Simulation summary

The (11-20) surface of AgCrTe2 in R-3m (3.9 Å film) was studied in DFT-HSE06, where its spin polarisation near the Fermi level equals 100 % and its largest spin moment on one atom equals 3.589 μB. Within DFT-PBEsol, the Pd₃Ni(0001) surface in P6₃/mmc, No. 194 (4.4 Å slab) is found to have a net moment of 0.51 μB/atom. Within DFT-PBEsol, the LaIr₄Ge₆(001) surface in I4̄2m, No. 121 (8.9 Å slab) is found to have a work function of 4.71 eV. Within WC, a neutral Sc vacancy (12-fold site) in Sc5InAl2 in I4/mcm (32-atom cell, from the pure elements) (remark: doubtful: it includes the strain energy of another functional's geometry) is found to have a defect formation energy of 2.26 eV. Within DFT-HSE06, the (010) surface of Cs2CaClI3 in Immm (15.1 Å film) is found to have a theoretical smallest direct gap of 4.655 eV. HfNb₃In₂ in P1, No. 1 was studied in HSEsol, where its volume equals 19.1 Å³/atom. NbCoTe₂ in P3m1, No. 156 was studied in DFT (LDA), where its hole mass (harmonic mean over directions) equals 0.954 m_e. the MoVC₂(101̄0) surface in P3̄m1, No. 164 (5.0 Å slab) was studied in DFT-PBEsol, where its density of states within about 0.2 eV of the Fermi level equals 0.458 states/eV per atom. The point defect V_Te⁰ (4-fold site) in CsLaCdTe₃ in Cmcm, No. 63 (36-site supercell) was studied in DFT-r2SCAN, where its mean outward shift of the defect site's first shell of neighbours equals -0.275 Å and its largest shift of a host atom equals 0.849 Å. The (11-20) surface of Ga2Al2NP3 in R3m (7.3 Å film) was studied in DFT-HSE06, where its theoretical band gap equals 2.33 eV. Within r2SCAN+SOC, the TaNb₃C₂N₂(112̄0) surface in P6̄m2, No. 187 (7.5 Å slab) is found to have a work function of 4.12 eV. Within PET-MAD-S 1.6 (machine-learned potential), Cu₅Zn₂Al in I4/mmm, No. 139 is found to have a volume of 12.3 Å³/atom. Within DFT-r2SCAN, the Ti₅PdSb₂(100) surface in I4/mcm, No. 140 (10.4 Å slab) is found to have a density of states within about 0.2 eV of the Fermi level of 1.171 states/eV per atom. The point defect V_Zr⁰ (site 2 of 2) in Hf₄Zr₂C₃N₃ in Pmm2, No. 25 (24-site supercell) was studied in DFT-PBEsol, where its density of states within about 0.4 eV of the Fermi level equals 0.140 states/eV per atom. Within DFT-r2SCAN, the (010) surface of Ta2Rh3 in Fdd2 (6.6 Å film) is found to have a density of states within about 0.2 eV of the Fermi level of 0.887 states/eV per atom. Zr₃Ir in Pm3̄n, No. 223 was studied in DFT-PBEsol, where its density of states within about 0.4 eV of the Fermi level equals 1.165 states/eV per atom and its highest zone-centre vibration of the computed cell equals 250.5 cm⁻¹. The point defect Pt_Fe⁰ (14-fold site) in FePtNi in P4mm, No. 99 (24-atom host supercell, chemical potentials taken from the elemental phases) was studied in DFT-PBEsol, where its defect formation energy equals 0.01 eV. SiSTe in P21/c was studied in rev-vdW-DF2, where its energy of formation equals -0.35 eV/atom. Within PET-OMAD-S (machine-learned potential), Ba₃As₂Sb in P6̄2m, No. 189 is found to have a volume of 37.1 Å³/atom. The (11-20) surface of In5N2PAs2 in R3m (7.9 Å film) was studied in DFT-PBEsol, where its surface energy equals 0.41 J/m2. Within DFT-r2SCAN, a neutral P vacancy in LiMnPO4 in Cmcm (28-atom cell) (remark: not the ground state) is found to have a theoretical widest gap near the Fermi level of 0.860 eV and a theoretical gap between filled and empty levels of 0.057 eV. the SrScHfPt₂(100) surface in I4̄m2, No. 119 (6.8 Å slab) was studied in DFT-r2SCAN, where its theoretical band gap equals 0.00 eV. SrBiAs in Cmcm was studied in SG4 (remark: doubtful), where its density of states within about 0.2 eV of the Fermi level equals 0.360 states/eV per atom. AgSnBi in I4mm was studied in PET-OMAD-S (machine-learned potential), where its shear modulus (Hill average) equals 9.16 GPa, its Young's modulus (Hill average) equals 26.17 GPa, its elastic constant C11 equals 82.19 GPa, its elastic constant C12 equals 57.20 GPa, its elastic constant C13 equals 50.70 GPa and its elastic constant C33 equals 68.76 GPa. SrNi₂Si₂ in I4/mmm, No. 139 was studied in DFT-PBEsol, where its density of states within about 0.4 eV of the Fermi level equals 0.627 states/eV per atom. The (100) surface of Cr4Ru in I4/m (12.8 Å film) was studied in DFT-r2SCAN, where its mean distance to the nearest neighbour equals 2.379 Å, its distance between the film's outermost nuclei equals 11.76 Å and its shortest distance between two atoms equals 2.251 Å. The point defect Sn_Cu⁰ (next to 10 Cu and 2 Sn) in Cu₈Sn in I4/mmm, No. 139 (27-site supercell) was studied in DFT-r2SCAN, where its density of states within about 0.4 eV of the Fermi level equals 0.296 states/eV per atom. A 2D slab of Ga₂Se₃ in C2/m, No. 12 (2L) was studied in rVV10, where its cleavage energy equals 0.32 J/m2. Within HSE06+D3(BJ), the point defect Ga_Sb (3-fold site) in Sb₂AsS₂ in C2/m, No. 12 (1-in-12 replacement) (remark: doubtful: it includes the strain energy of another functional's geometry) is found to have a substitution energy of 0.24 eV. A neutral Ca vacancy in SrCaRu2Ge2 in P4mm (24-atom cell, from the pure elements) was studied in LAK (remark: doubtful: it includes the strain energy of another functional's geometry), where its defect formation energy equals 1.85 eV. Within r2SCAN+SOC, the SnSi₃C(112̄0) surface in R3m, No. 160 (7.4 Å slab) is found to have a work function of 4.64 eV. The (10-10) surface of MgCuP in P63mc (10.2 Å film) was studied in AM05 (remark: doubtful: it includes the strain energy of another functional's geometry), where its surface energy equals 1.07 J/m2.